r2SCAN-L predicts that AgAu3Hg3Mg2 (space group Cm) (remark: doubtful: it includes the strain energy of another functional's geometry) has a mixing energy relative to Mg2Au3Ag4 and Mg2Au3Hg4 in the C2/m structure of 0.943 meV/atom.
DFT (PBEsol) predicts that Ag3Au3HgMg2 (space group Cm) (remark: doubtful: the cell and its end members may not have kept one structure) has a mixing energy relative to Mg2Au3Ag4 and Mg2Au3Hg4 in the C2/m structure of -3.810 meV/atom.